Simulation summary

[HSE06] CsTeSe₃ (space group P2₁/c): calculated bandgap energy = 0.81 eV
[HSE06] Rb₄HgP₂ (space group R-3m): calculated bandgap energy = 1.45 eV
[r2SCAN] Ni2ZrGe (space group P63/mmc): calculated bandgap energy = 0.00 eV
[r²SCAN+rVV10] GaSbO₄ (space group I4₁md): calculated bandgap energy = 1.77 eV
[HSE06] RaHgTeS (space group P6₃mc): calculated bandgap energy = 1.01 eV
[HSE06] 6H-PbI₂: calculated bandgap energy = 2.88 eV; vs measured: PbI2 (2H, P-3m1): band gap = 2.55 eV (series limit of Wannier exciton lines, optical absorption)
[r²SCAN+D4] GaOF (space group Pmn2₁): calculated bandgap energy = 3.00 eV
[DD-r²SCANH with spin-orbit coupling] Na₃AgS₂ (space group Ibam): calculated bandgap energy = 4.30 eV
[r2SCAN] BaCuZnH (space group P4/nmm): calculated bandgap energy = 0.00 eV
[r2SCAN] CaGaSnN₃ (space group R3m): calculated bandgap energy = 2.10 eV
[r²SCAN+U] NiF₄ (space group I4₁md): calculated bandgap energy = 0.90 eV
[HSE06] ZrSnSe₂S₂ (space group P-3m1): calculated bandgap energy = 1.15 eV
[HSE06] KTeSe (space group P4₁2₁2): calculated bandgap energy = 2.14 eV
[HSE06] GeSiS₄ (space group P-42c): calculated bandgap energy = 2.16 eV
[HSE06] Hg8Sb3O4F15 (space group P-1): calculated bandgap energy = 3.21 eV
[HSE06] Rb₂NaBN₂ (space group I4/mmm): calculated bandgap energy = 1.30 eV
[HSE06] BaSnBrCl₃ (space group P2₁/m): calculated bandgap energy = 4.06 eV
[HSE06] Rb₂SrHfO₄ (space group I-4): calculated bandgap energy = 4.50 eV
[HSE06] Cs2GeCl4 (space group Pnma): calculated bandgap energy = 4.30 eV
[HSE06] Rb2SnBi2 (space group Ibam): calculated bandgap energy = 0.84 eV
[HSE06] Li₂PdI₆ (space group C2/m): calculated bandgap energy = 1.46 eV
[HSE06] Li2CN2 (space group R-3m): calculated bandgap energy = 5.24 eV
[r2SCAN] TaH₂ (space group P6₃mc): calculated bandgap energy = 0.00 eV
[GW (G0W0@r²SCAN)] Ba₂ZrSi₂O₈ (space group P4bm): calculated bandgap energy = 7.09 eV
[DD-r²SCANH with spin-orbit coupling] RbNa₂Nb₃O₉ (space group P3c1): calculated bandgap energy = 4.55 eV
[HSE06] GaSn₂Br₅ (space group P2₁/c): calculated bandgap energy = 2.55 eV
[HSE06] TlLaCdSe₃ (space group R3m): calculated bandgap energy = 1.90 eV
[HSE06] cubic perovskite ThTaN₃: calculated bandgap energy = 0.90 eV
[HSE06] LiZn4N3 (space group P3m1): calculated bandgap energy = 0.65 eV
[HSE06] SbSCl (space group C2/m): calculated bandgap energy = 2.06 eV
[r2SCAN] Ti₅Rh₉ (space group P-1): calculated bandgap energy = 0.00 eV
[HSE06] TiGe₂SiO₈ (space group C2): calculated bandgap energy = 6.08 eV